compound  case  theory  remark  ΔE_vac relative to the adsorbate-free surface [eV]
pristine surface of amorphous HfO2  intact adsorbed EtOH, θ = 0.84 nm⁻²  r2SCAN on r2SCAN+rVV10 geometries  one small patch, and a learned potential made the glass; at best metastable, as a reacted form is lower  -0.50
bare monoclinic ZrO2(-111)  reacted SOCl2 (split into ClOS (on O and Zr) and Cl (on Zr)), coverage 0.75 per nm²  r2SCAN on r2SCAN+rVV10 geometries  other products may be lower  0.25